Simulation summary

crystal  case  method  remark  shortest Ta-Ta distance within the cluster [Å]  shortest distance to a surface N atom [Å]  net Bader charge on the cluster [e]  net Hirshfeld spin moment on the cluster [μB]  adhesion energy against the free cluster frozen in this shape (positive if bound) [eV]
Ta_5 cluster on uncovered β-Si3N4(0001)  most favorable lying-down configuration  r2SCAN+rVV10  the surface is metastable, as it has a lower form; the flat form isn't level  2.47  1.95  5.37  1.5  26.64